Compound  Case  Functional  Remark  Migration barrier of the pair of substitutional Cu and a vacancy on Ru sites (along [2-1-10]) [eV]  Migration barrier of the pair of substitutional Cu and a vacancy on Ru sites (along [01-10]) [eV]
interphase-boundary diffusion of Cu along coincidence-matched Ru(0001)/Ti-terminated TiN(111)  commensurate 16:13 interface supercell, rotated 13.9°, TiN strained 0.3%/0.3%  DFT (r2SCAN)  this method missed its lab check; an idealized interface  2.36  2.36